Calculated properties

crystal, case, theory, remark, result
HF + SiH2(OH)(SiH2PH2) reaction yielding SiH2F(OH) + SiH3(PH2) in water, "1 M in pure H2O, no dissociation, no explicit solvent waters", ωB97M-V/SMD//B3LYP-D4, checked against only a few measurements; the continuum hydrates HF too weakly, reaction free energy at 25 °C -149.4 kJ mol⁻¹; ΔE_elec of reaction -142.0 kJ mol⁻¹
"NH2 adsorbed on silicon (100)-(2×1) with one OH and one H on every dimer, the OH groups lined up on the same side of the row", "coverage 0.85 per nm², reacted: its N on 2 Si, inserted into a surface bond, and in the surface 1 Si-Si bond opened", rev-vdW-DF2//r²SCAN+rVV10, "not checked against measurements; electrons probably enter the slab's conduction band, so it's sensitive to the cell and method; other products may be lower", E_ads for reactive adsorption from the gas phase (negative if exothermic) -2.51 eV
splitting of a free AsFBr molecule into neutral AsF and Br fragments, -, CCSD(T)//ωB97X-D3(BJ), not checked against measurements, ΔE_diss(0 K) 2.63 eV
bare C54-TiSi2(001), "MoO2Cl2 adsorbed on a full inhibitor layer of butanal (bound by butanal → C4H7O* + H*; 3.8 per nm²), 1.57 nm² cell", r²SCAN+rVV10, not checked against measurements; includes a rearrangement of the surface; other bonds change too; the reference layer relaxed to a lower form; the slab has a lower form, "molecular adsorption energy, E(surface + molecule) − E(surface) − E(molecule) -2.07 eV"